Computed values

According to r2SCAN+U, CaMnTc2O6 (Pmc21) has a theoretical minimum vertical gap between the valence and conduction bands of 1.29 eV. At the PBE level, CaLu2SnO6 (P-1) shows a theoretical minimum vertical gap between the valence and conduction bands of 3.39 eV.